Within MACE-MPA-0 (machine-learned potential), Ba2SiGeO6 (space group P21) is found to have a bulk elastic modulus of 51 GPa.
Within SG4, In4Al2AsPSb4 (space group C2) is found to have a bulk elastic modulus of 52 GPa.
NiFeSe2 (space group P-4m2) was studied in rVV10 (remark: not the ground state), where its bulk elastic modulus equals 37 GPa.
Zn2Ga2Sn2Sb5P (space group C2) was studied in PET-OMat-S (machine-learned potential), where its bulk elastic modulus equals 44 GPa.